First-principles data

Q: What does r2SCAN give for the GdSi–InP (100) interface?
A: The interface energy is -0.323 J/m².

Q: What does r2SCAN+rVV10 give for a Th (100)/InGaN2 (100) [wurtzite (11-20)] stack (remark: this method failed a lab check: work of separation)?
A: The work of separation is 3.09 J/m².